Formula	System	Functional	Remark	Mean formation energy per adsorbate (0.6 per nm², against CH4(g) and H2(g)) [eV]	Mean formation energy per adsorbate (1.2 per nm², against CH4(g) and H2(g)) [eV]	Mean formation energy per adsorbate (1.9 per nm², against CH4(g) and H2(g)) [eV]	Mean formation energy per adsorbate (2.5 per nm², against CH4(g) and H2(g)) [eV]	Mean formation energy per adsorbate (3.1 per nm², against CH4(g) and H2(g)) [eV]	Mean formation energy per adsorbate (4.9 per nm², against CH4(g) and H2(g)) [eV]
an adlayer of EtCp on Co/Si-terminated CoSi2(110)	1.62 nm² cell	r2SCAN+rVV10//rev-vdW-DF2	not checked against measurements	6.77	6.65	6.79	6.84	7.01	7.60